DFT results

## orthorhombic platinum silicide, germanium at the silicon position, 25% Ge-doped
WC results
density of states within about 0.4 eV of the Fermi level: 0.246 states/eV per atom

## Cu6SeS5 [P3m1, #156], neutral vacancy on the copper sublattice (site 6 of 6), 36-atom cell, μ_i = μ_i(pure element)
MACE-MPA-0 (machine-learned potential) results
formation energy: 0.88 eV

## tetrataenite (FeNi), (110) surface plane, slab thickness = 10.5 Å
EAM (force field) results
surface energy: 1.90 J/m2

## CoAgCaAs2 [I-4m2, #119], (100) surface plane, slab thickness = 6.2 Å
PBEsol results
mean distance to the nearest neighbour: 2.496 Å
distance between the film's outermost nuclei: 5.114 Å
shortest distance between two atoms: 2.271 Å

## antifluorite magnesium germanide [Fm-3m, #225], neutral germanium self-interstitial, supercell size: 24 atoms, chemical potential limit: Mg-rich
LDA results
remark: doubtful
formation energy: 2.52 eV

## antifluorite Be2B [Fm-3m]
PBEsol results
calculated band gap: 0.00 eV

## monoclinic ZrO2 [P21/c], (010) surface, 5.2 Å film
LDA results
remark: doubtful: it includes the strain energy of another functional's geometry
surface energy: 2.55 J/m2
experiment: ZrO2 (monoclinic, P21/c): mean surface energy 1.9 J/m² (surface enthalpy, derived from experimental data)

## CoFe3Mn4V4Ti4 [I4mm, #107]
SevenNet-0 (machine-learned potential) results
shear modulus (Hill average): 19.97 GPa
Young's modulus (Hill average): 58.00 GPa
highest zone-centre vibration of the computed cell: 356.6 cm⁻¹
energy of mixing from TiVMnFe and TiVMnCo in the P4mm structure: 7.838 meV/atom
Poisson's ratio (Hill average): 0.452
longitudinal speed of sound in a polycrystal: 5.667 km/s

## lithium metal, (11-20)-oriented film, ≈8 Å thick, Li → Sc substitution at the outermost Li sites
PBE results
work function: 3.10 eV

## Mg2Cd2ZnHgO6 [Cm]
PBEsol results
formation energy: -1.50 eV/atom

## Sn2S3Se [P3m1], P substituting for S (site 3 of 3), 1 in 12
MACE-MPA-0+D3(BJ) (machine-learned potential) results
substitution energy: 1.79 eV

## CuAu-ordered GaSb0.5As0.5 [P-4m2, #115]
MACE-MPA-0 (machine-learned potential) results
highest zone-centre vibration of the computed cell: 226.1 cm⁻¹
energy of mixing from GaAs and GaSb in the F-43m structure: 24.44 meV/atom

## antifluorite Li2Se [Fm-3m], (111) surface, 10.3 Å film
r²SCAN results
ionization energy: 4.81 eV

## ZrSSe [P3m1, #156]
r²SCAN results
hole mass (harmonic mean over directions): 0.402 m_e

## Ti2HfSrBa2O9 [Cmmm, #65]
PBEsol+U results
mean electron effective mass: 0.65 m_e

## Pd5Ti3 [P4/mmm, #123], gold at the palladium position (next to 5 Pd and 5 Ti), 1-in-20 replacement
PBE results
density of states within about 0.4 eV of the Fermi level: 0.794 states/eV per atom